Computed values

1. Ba3MnTa2O9 [P-3m1]: r2SCAN+U root-mean-square displacement of Ba along one axis at 298 K 0.080 angstrom, root-mean-square displacement of Mn along one axis at 298 K 0.071 angstrom, root-mean-square displacement of Ta along one axis at 298 K 0.055 angstrom, root-mean-square displacement of O along one axis at 298 K 0.090 angstrom
2. rhombohedral AlCr$_2$VO$_6$ [R3]: r2SCAN+U root-mean-square displacement of Al along one axis at 298 K 0.057 angstrom, root-mean-square displacement of Cr along one axis at 298 K 0.051 angstrom, root-mean-square displacement of V along one axis at 298 K 0.054 angstrom, root-mean-square displacement of O along one axis at 298 K 0.063 angstrom
3. trigonal BaCaMg$_2$Ge$_2$ [P$\bar{3}$m1]: DFT (r2SCAN) root-mean-square displacement of Ba along one axis at 298 K 0.116 angstrom, root-mean-square displacement of Ca along one axis at 298 K 0.126 angstrom, root-mean-square displacement of Mg along one axis at 298 K 0.140 angstrom, root-mean-square displacement of Ge along one axis at 298 K 0.106 angstrom
4. orthorhombic Pr$_2$ZrS$_5$ [Pnma]: DFT (r2SCAN) root-mean-square displacement of Pr along one axis at 298 K 0.081 angstrom, root-mean-square displacement of Zr along one axis at 298 K 0.076 angstrom, root-mean-square displacement of S along one axis at 298 K 0.085 angstrom
5. FeB-type hafnium monosilicide: DFT (r2SCAN) root-mean-square displacement of Hf along one axis at 298 K 0.056 angstrom, root-mean-square displacement of Si along one axis at 298 K 0.062 angstrom
6. tetragonal FeAuO$_4$ [I4$_1$md]: r2SCAN+U root-mean-square displacement of Fe along one axis at 298 K 0.064 angstrom, root-mean-square displacement of Au along one axis at 298 K 0.048 angstrom, root-mean-square displacement of O along one axis at 298 K 0.081 angstrom
7. hexagonal Sr$_5$Bi$_3$ [P6$_3$/mcm]: r2SCAN+rVV10 root-mean-square displacement of Sr along one axis at 298 K 0.131 angstrom, root-mean-square displacement of Bi along one axis at 298 K 0.110 angstrom
8. orthorhombic gadolinium manganite: r2SCAN+U root-mean-square displacement of Gd along one axis at 298 K 0.068 angstrom, root-mean-square displacement of Mn along one axis at 298 K 0.064 angstrom, root-mean-square displacement of O along one axis at 298 K 0.077 angstrom
9. orthorhombic V$_3$GaN [Cmcm]: DFT (r2SCAN) root-mean-square displacement of V along one axis at 298 K 0.068 angstrom, root-mean-square displacement of Ga along one axis at 298 K 0.071 angstrom, root-mean-square displacement of N along one axis at 298 K 0.066 angstrom
10. AgInF4 [P21/c]: DFT (r2SCAN) root-mean-square displacement of Ag along one axis at 298 K 0.201 angstrom, root-mean-square displacement of In along one axis at 298 K 0.107 angstrom, root-mean-square displacement of F along one axis at 298 K 0.155 angstrom
11. orthorhombic Tl$_2$MnF$_5$·H$_2$O [Cmcm]: r2SCAN+U+rVV10 root-mean-square displacement of Tl along one axis at 298 K 0.151 angstrom, root-mean-square displacement of Mn along one axis at 298 K 0.111 angstrom, root-mean-square displacement of O along one axis at 298 K 0.164 angstrom, root-mean-square displacement of H along one axis at 298 K 0.193 angstrom, root-mean-square displacement of F along one axis at 298 K 0.157 angstrom
12. tetragonal LiSiBO$_4$ [I$\bar{4}$]: DFT (r2SCAN) root-mean-square displacement of Li along one axis at 298 K 0.112 angstrom, root-mean-square displacement of Si along one axis at 298 K 0.059 angstrom, root-mean-square displacement of B along one axis at 298 K 0.066 angstrom, root-mean-square displacement of O along one axis at 298 K 0.073 angstrom
13. Ba2Si [Fm-3m]: DFT (r2SCAN) root-mean-square displacement of Ba along one axis at 298 K 0.139 angstrom, root-mean-square displacement of Si along one axis at 298 K 0.129 angstrom
14. cubic ordered In$_{0.875}$Al$_{0.125}$P [F$\bar{4}$3m]: r2SCAN+rVV10 root-mean-square displacement of In along one axis at 298 K 0.101 angstrom, root-mean-square displacement of Al along one axis at 298 K 0.094 angstrom, root-mean-square displacement of P along one axis at 298 K 0.094 angstrom
15. orthorhombic TiGeSi [Cmcm]: DFT (r2SCAN) root-mean-square displacement of Ti along one axis at 298 K 0.062 angstrom, root-mean-square displacement of Ge along one axis at 298 K 0.073 angstrom, root-mean-square displacement of Si along one axis at 298 K 0.069 angstrom
16. WGe2 [I4/mmm]: DFT (r2SCAN) root-mean-square displacement of W along one axis at 298 K 0.052 angstrom, root-mean-square displacement of Ge along one axis at 298 K 0.061 angstrom
17. monoclinic gallium orthovanadate [C2/m]: DFT (r2SCAN) root-mean-square displacement of Ga along one axis at 298 K 0.067 angstrom, root-mean-square displacement of V along one axis at 298 K 0.064 angstrom, root-mean-square displacement of O along one axis at 298 K 0.086 angstrom
18. tetragonal MnGaMoO$_6$ [P4$_2$nm]: r2SCAN+U root-mean-square displacement of Mn along one axis at 298 K 0.051 angstrom, root-mean-square displacement of Ga along one axis at 298 K 0.060 angstrom, root-mean-square displacement of Mo along one axis at 298 K 0.052 angstrom, root-mean-square displacement of O along one axis at 298 K 0.067 angstrom
19. AgCuAl2O4 [P-6m2]: DFT (r2SCAN) root-mean-square displacement of Ag along one axis at 298 K 0.074 angstrom, root-mean-square displacement of Cu along one axis at 298 K 0.088 angstrom, root-mean-square displacement of Al along one axis at 298 K 0.060 angstrom, root-mean-square displacement of O along one axis at 298 K 0.064 angstrom
20. monoclinic PtSnS$_4$ [C2/m]: r2SCAN+rVV10 root-mean-square displacement of Pt along one axis at 298 K 0.069 angstrom, root-mean-square displacement of Sn along one axis at 298 K 0.089 angstrom, root-mean-square displacement of S along one axis at 298 K 0.085 angstrom
21. orthorhombic Mg$_3$CoO$_4$ [Cmmm]: r2SCAN+U root-mean-square displacement of Mg along one axis at 298 K 0.064 angstrom, root-mean-square displacement of Co along one axis at 298 K 0.061 angstrom, root-mean-square displacement of O along one axis at 298 K 0.065 angstrom
22. orthorhombic TaW$_3$ [Cmcm]: DFT (r2SCAN) root-mean-square displacement of Ta along one axis at 298 K 0.047 angstrom, root-mean-square displacement of W along one axis at 298 K 0.047 angstrom
23. monoclinic BaBiCuSe$_3$ [P2$_1$/m]: r2SCAN+rVV10 root-mean-square displacement of Ba along one axis at 298 K 0.108 angstrom, root-mean-square displacement of Bi along one axis at 298 K 0.109 angstrom, root-mean-square displacement of Cu along one axis at 298 K 0.147 angstrom, root-mean-square displacement of Se along one axis at 298 K 0.106 angstrom
24. tetragonal SrMnSn [P4/nmm]: DFT (r2SCAN) root-mean-square displacement of Sr along one axis at 298 K 0.104 angstrom, root-mean-square displacement of Mn along one axis at 298 K 0.106 angstrom, root-mean-square displacement of Sn along one axis at 298 K 0.097 angstrom
25. triclinic Gd$_3$AlCrS$_7$ [P1]: DFT (r2SCAN) root-mean-square displacement of Gd along one axis at 298 K 0.093 angstrom, root-mean-square displacement of Al along one axis at 298 K 0.089 angstrom, root-mean-square displacement of Cr along one axis at 298 K 0.092 angstrom, root-mean-square displacement of S along one axis at 298 K 0.092 angstrom
26. Nb2Co2AlBi [I-42d]: DFT (r2SCAN) root-mean-square displacement of Nb along one axis at 298 K 0.061 angstrom, root-mean-square displacement of Co along one axis at 298 K 0.062 angstrom, root-mean-square displacement of Al along one axis at 298 K 0.070 angstrom, root-mean-square displacement of Bi along one axis at 298 K 0.061 angstrom
27. tetragonal ordered In$_{0.5}$Ga$_{0.5}$N [I$\bar{4}$2d]: DFT (r2SCAN) root-mean-square displacement of In along one axis at 298 K 0.068 angstrom, root-mean-square displacement of Ga along one axis at 298 K 0.063 angstrom, root-mean-square displacement of N along one axis at 298 K 0.069 angstrom
28. tetragonal CuBO$_2$ [I$\bar{4}$2d]: DFT (r2SCAN) root-mean-square displacement of Cu along one axis at 298 K 0.101 angstrom, root-mean-square displacement of B along one axis at 298 K 0.064 angstrom, root-mean-square displacement of O along one axis at 298 K 0.069 angstrom
29. monoclinic zinc(II) oxalate [P2$_1$/c]: DFT (r2SCAN) root-mean-square displacement of Zn along one axis at 298 K 0.126 angstrom, root-mean-square displacement of C along one axis at 298 K 0.087 angstrom, root-mean-square displacement of O along one axis at 298 K 0.101 angstrom
30. Co2TbB2 [I4/mmm, tetragonal]: DFT (r2SCAN) root-mean-square displacement of Tb along one axis at 298 K 0.066 angstrom, root-mean-square displacement of Co along one axis at 298 K 0.055 angstrom, root-mean-square displacement of B along one axis at 298 K 0.072 angstrom
31. monoclinic dibasic sodium phosphate [P2$_1$/c]: DFT (r2SCAN) root-mean-square displacement of Na along one axis at 298 K 0.131 angstrom, root-mean-square displacement of H along one axis at 298 K 0.152 angstrom, root-mean-square displacement of P along one axis at 298 K 0.089 angstrom, root-mean-square displacement of O along one axis at 298 K 0.119 angstrom
32. hexagonal BaPt [P6$_3$/mmc]: DFT (r2SCAN) root-mean-square displacement of Ba along one axis at 298 K 0.115 angstrom, root-mean-square displacement of Pt along one axis at 298 K 0.110 angstrom